GGA-PBEsol gives InSn [P6₃/mmc] an energy of formation of 0.1 eV per atom.
GGA-PBE predicts that a nanosheet of Ge₂MoCrSe₆ (remark: not the ground state) has a largest spin moment on one atom of 3.053 μB.